DFT results

| Compound | Symmetry | System | Method | E_surf [J/m²] |
|---|---|---|---|---|
| rock-salt MgS | Fm-3m | (001) surface, 15.5 Å film | PBE | 0.40 |